First-principles data

crystal	symmetry	system	measured	method	remark	result
clean (0001) surface of ruthenium	-	band of the umbrella of CH3 bonded to N (one mode per cell) at the reacting site after the step NMe2* → NMe* + CH3* (earlier: NMe2 is adsorbed alone), cell area 1.0 nm²	-	GGA-PBEsol	such values missed their lab check in r2SCAN+rVV10; the product may have lower forms	harmonic wavenumber 1342 1/cm
rhombohedral LaAlO3	R-3c	V(O), M_tot = 0 μ_B at q = +2, M_tot = 1 μ_B at q = +1	-	HISS	such barriers missed their lab check, and real ones can be far lower	classical electron capture barrier at charge +2 from the configuration coordinate diagram 0.09 eV; electron capture barrier from Marcus theory (initial charge state +2) 0.09 eV; height of the crossing point above the initial-state minimum in the configuration coordinate diagram, hole capture at q = +1 1.91 eV; Marcus hole-capture barrier, q = +1 1.57 eV
grain boundary diffusion of Zn along the Σ5 (210)[001] symmetric tilt grain boundary in fcc Rh	-	-	-	r²SCAN	this method missed its lab check	segregation energy from the energetically most favorable site in bulk rhodium (negative if exothermic) -0.25 eV
beta-Ga2O3	C2/m	Mg(Ga), -1 charge state, 6-fold coordinated Ga site, Cs symmetry	-	RPBE at r2SCAN's lattice	-	average distance between the defect Mg atom and 3 neighboring O atoms 2.009 angstrom
TiN	Fm-3m	(3 7 5)-oriented surface, unreconstructed vicinal of Ti-terminated (111), edge termination lowest in energy in PBEsol at midpoint chemical potentials, minimum coordination 3 (on Ti), Δn_N = +1 per period relative to crystal and terraces	TiN (Fm-3m): work function = 3.74 eV	LDA on rescaled PBEsol geometries	not checked against measurements	work function φ 4.07 eV
[Cd(C3H4N2)2(H2O)4]²⁺ dissolved in water	-	octahedral, singlet, ligand bound by 2 ring N, protonated at ring N ×2; ligand, in any protonation state: pyrazole	-	ωB97M-V/SMD//B3LYP-D4 with no outer waters	-	intrinsic atomic orbital partial charge on cadmium 1.57 e; mean intrinsic atomic orbital charge per pyrazole ligand 0.09 e; IAO group charge averaged over the water ligands 0.06 e; maximum hydrogen IAO charge 0.432 e
bare α-Al2O3(1-102)	-	surface Al atom (bonded to 5 O, and to O of the adsorbate; 0.2 Å below the adsorbate-free surface's top heavy atom) beside intact adsorbed MeOH, coverage 0.82 per nm²	-	HSE06 ΔSCF on r2SCAN+rVV10 geometries	-	Al 2p3/2 CLS relative to the substrate component 0.14 eV
PtSSe/ZrS2 heterobilayer (top/bottom) in AbC/BaC stacking, upper layer S-Pt-Se bottom to top	-	atomic planes listed from the bottom, A/B/C for anions, layers strained to share one in-plane unit cell	-	optB86b-vdW	not checked against measurements; sensitive to the choice of valence shells	total energy relative to the AbC AcB stacking 8.08 meV per unit cell; vertical separation between the closest atomic planes of neighboring layers 2.915 angstrom
In-Zn-O in the amorphous phase (In:Zn at. ratio 2:1)	-	O atom (neighbours Zn at 2.18 Å (which has 4 O), In at 2.21 Å (6 O), In at 2.23 Å (5 O), In at 2.28 Å (6 O)), quenched structure 5, no defects, broadening of 1 eV, energy axis shifted so the ZnO peak matches experiment	-	r2SCAN with half a core hole	not checked against measurements; a learned potential made the glass	O K-edge absorption intensity at the top of peak 1 of 2 (as a cross section) 1.16 Mb; X-ray absorption cross-section σ at the 2nd of 2 O K-edge peaks 0.74 Mb
diffusion of the interstitial C along the coincidence interface of Si-terminated NiSi2(111) with Si-terminated 3C-SiC(111)	-	9:13 coincidence cell, rotation angle 13.9°, SiC strained by 2.9% and 2.9%	-	r²SCAN	this method missed its lab check; an idealized interface; some host atoms leave their sites in the lowest form	E_seg relative to the same defect in bulk NiSi2 (negative = bound) -1.87 eV
TiSi2	Cmcm	vacancy-assisted K migration, substituting for Si, with an Si vacancy partner, cell setting a < c < b	-	RPBE on r2SCAN geometries	not checked against measurements; activation energies built on it missed their lab check	activation energy for migration in the [100] direction 1.91 eV; upper estimate of the hopping barrier for two-dimensional migration within the (010) plane 1.97 eV; upper bound on the migration barrier for three-dimensional diffusion 3.20 eV; highest saddle-point energy for solute jumps, relative to the most stable solute–vacancy pair 1.91 eV
NbSi2	P6_222	Hf(Si), chemical potentials bounded by the elemental phases or spontaneous vacancy formation, competing compounds not considered	-	r²SCAN	not checked against measurements	heat of solution of bulk hafnium at the Nb-rich limit 0.84 eV; heat of solution of bulk hafnium at the Si-rich limit 1.64 eV
an O vacancy with added 2 F near the interface of nitrided SiO2 on the polar faces of 4H-SiC	-	0.9 Å into the amorphous SiO2 from interface 1, the Si face, (0001), of 4H-SiC against nitrided SiO2	-	r²SCAN	one site in one model; not checked against measurements	total energy gain from adding 2 free F atoms, charge state 0 throughout 11.32 eV; binding energy (positive if bound) relative to 2 free F atoms (Fermi level at the VBM of 4H-SiC) 11.32 eV; binding energy (positive if bound) relative to 2 free F atoms (Fermi level at mid-gap of 4H-SiC) 11.32 eV; binding energy (positive if bound) relative to 2 free F atoms (Fermi level at the CBM of 4H-SiC) 11.32 eV
In-Ga-O in the amorphous phase (In:Ga at. ratio 1:1)	-	In atom (bonded to 5 O; 3.79 Å from the defect) at interstitial H (charge -1; as H on metal; nearest metals Ga at 1.5 Å, Ga at 1.7 Å, Ga at 2.9 Å, In at 3.0 Å and In at 3.3 Å)	-	HSE06 on r2SCAN geometries	such values missed their lab check, which had only other elements; a learned potential made the glass; usually not the lowest form at this charge	C_Q(¹¹⁵In) 169 MHz
periclase (MgO)	-	Pd(i), most stable configuration on the diffusion path	-	r²SCAN	not checked against measurements	charge-state +2 relaxation volume, Fermi level pinned to the valence band edge 31.3 Å3; V_rel (q = +2, E_F = CBM) 50.9 Å3
reaction 2 RuAl(s) + Al(CH3CH(CH2)CH3)3(g) → Ru2Al3(s) + 21/4 C(s) + 27/4 CH4(g)	-	-	-	r2SCAN+rVV10//rev-vdW-DF2	this method missed its lab check, putting depositions too far uphill	E_elec(products) − E_elec(reactants) -3.66 eV; Gibbs free energy of reaction at 200 °C and 1 bar partial pressure of each gas -7.48 eV; Gibbs free energy of reaction at 300 °C and 1 bar partial pressure of each gas -8.19 eV; Gibbs free energy of reaction at 400 °C and 1 bar partial pressure of each gas -8.87 eV